formula, system, method, remark, "lg(k/s⁻¹) for the reaction starting from the adsorbed state, 250 °C"
a-HfO2 (6.7 OH/nm²), "reaction [C2H3O2]* + HfCp2Cl2 → Cl* + [C2H3O2]Hf(C5H5)2Cl* (HfCp2Cl2 = dichlorobis(cyclopentadienyl)hafnium) at a full inhibitor layer of acetic acid (bound by AcOH + OH* → C2H3O2* + H2O; 6.7 per nm²), less one molecule per cell,, 1.19 nm² supercell, gas pressure 10 Pa", transition-state theory on HSE06-D3(BJ)//r2SCAN+rVV10, not checked against measurements; an unconfirmed saddle; one patch of a glass that a learned potential made; with estimated vibrations, 0.3